Calculations on MgMnGe2N4 (space group Cm) with PBE (remark: not the ground state) yield a density of states at the Fermi level of 0.117 states/eV per atom, a spin polarisation near the Fermi level of 80.77 % and a largest spin moment on one atom of 4.169 μB.